DFT results

Formula & Space group & Case & Theory & Zn magnetic moment in the lowest-energy configuration [Bohr magnetons] & Relaxation volume Ω_rel of the lowest-energy state [Å3] & Shortest Zn-B distance in the lowest-energy state [angstrom] \\
\hline
hexagonal TaB2 & P6/mmm & zinc interstitial migration & r²SCAN & 0 & 20.8 & 1.97 \\